First-principles data

| formula | space group | functional | calculated band gap, with any spin-orbit shift, less the depth of the self-trapped electron's level [eV] |
|---|---|---|---|
| Rb2PaTaO6 | P63/mmc | derived from HSE06, and from the study of self-trapping (r²SCAN, with the carrier's self-interaction removed), with any spin-orbit correction | 2.48 |
| La3TlO6 | R-3 | derived from HSE06, and from the study of self-trapping (r²SCAN, with the carrier's self-interaction removed), with any spin-orbit correction | 1.56 |
| BiSc3B4O12 | C2/c | derived from HSE06, and from the study of self-trapping (r²SCAN, with the carrier's self-interaction removed), with any spin-orbit correction | 1.66 |
| Ta4Sr5O15 | P-3m1 | derived from HSE06, and from the study of self-trapping (r²SCAN, with the carrier's self-interaction removed), with any spin-orbit correction | 3.41 |